DFT results

AlB2N3 (P3m1), at 3 GPa by AM05 -> average volume per atom 7 Å³/atom